Crystal & Space group & Method & Intraband plasma frequency [eV] \\
\hline
trigonal Ru2CuAl3 & P-3m1, #164 & r²SCAN, from the optical spectrum & 4.93 \\